First-principles data

Ba3Mn2O3S4 (space group P63, #173) / HSEsol / net spin moment: 0.50 μB/atom